When S [P2₁2₁2₁] is calculated with r2SCAN+D3(BJ), the cell length a is 6.811 Å, the unit-cell parameter b is 7.034 Å and the cell parameter along the c axis is 8.206 Å.
When a (001) film of VW (about 9 Å thick ({110} on the underlying cubic axes)) is calculated with DFT (PBEsol), the cell length a is 3.064 Å, the unit-cell parameter b is 4.297 Å, the mean nearest-neighbour distance is 2.590 Å and the distance between the outermost atomic planes is 6.385 Å.
We ran r2SCAN meta-GGA on AgVF₆ [P4₂/mcm] and found that its cell length a is 4.790 Å and its cell parameter along the c axis is 9.136 Å.
When chalcopyrite AgGaS₂ is calculated with r2SCAN meta-GGA, the cell length a is 5.757 Å. As measured, AgGaS2 (I-42d) has a = 5.755, c = 10.28 Å (chalcopyrite, 298 K).
We ran r2SCAN meta-GGA on substitutional gallium on the zinc site in MgHfZn₂ [Fm3̄m] (on 1 of 16 sublattice sites) and found that its cell length a is 6.502 Å, its ⟨d_NN⟩ (dopant site, 8-fold coordination) is 2.828 Å and its relative change in mean atomic volume is 0.298 %.
When CdZrF₆ [Fm3̄m] is calculated with HSE06 hybrid DFT, the cell length a is 8.481 Å, the mass density is 3.458 g cm⁻³, the mean nearest-neighbour distance is 2.036 Å and the minimum interatomic distance is 2.008 Å.
When substitutional gallium on the aluminum site in Hf₅Al₂N₃ [R3̄m] (on 1 of 8 sublattice sites) is calculated with r2SCAN meta-GGA, the cell length a is 3.177 Å, the cell parameter along the c axis is 50.72 Å, the ⟨d_NN⟩ (dopant site, 12-fold coordination) is 3.042 Å and the relative change in mean atomic volume is -0.163 %.
We ran r2SCAN meta-GGA on TaNb₂CrN₂ [P4/nmm] and found that its cell length a is 3.072 Å and its cell parameter along the c axis is 15.47 Å.
We ran HSE06 hybrid DFT on Cd₂OS [Cm] and found that its cell length a is 12.85 Å, its unit-cell parameter b is 3.880 Å, its cell parameter along the c axis is 6.632 Å and its lattice parameter β (conventional cell) is 101.6 degrees.
When HfRu₂Ge [Fm3̄m] is calculated with r2SCAN meta-GGA, the cell length a is 6.215 Å.
We ran r2SCAN meta-GGA on Sc substituting for Zr (8-fold site) in Zr5NiSb3 [P63/mcm] (1 in 20) and found that its cell length a is 8.612 Å, its cell parameter along the c axis is 5.788 Å, its ⟨d_NN⟩ (dopant site, 8-fold coordination) is 2.993 Å and its relative change in mean atomic volume is -0.004 %.
We ran DFT (PBEsol) on a sheet of Pt3NiO8 and found that its cell length a is 6.074 Å and its distance between the outermost atomic planes is 1.959 Å.